{"compound": "triclinic ordered Ga₀.₂Al₀.₈P₀.₂As₀.₈", "space_group": "P1, triclinic", "method": "DD-r2SCANH", "computed largest E_g near the Fermi energy [eV]": 2.311, "computed HOMO-LUMO gap [eV]": 2.311}
{"compound": "tetragonal ThOsSi₃", "space_group": "I4mm, tetragonal", "method": "HSE06 hybrid DFT", "remark": "doubtful: it includes the strain energy of another functional's geometry", "E_f [eV atom⁻¹]": -0.76}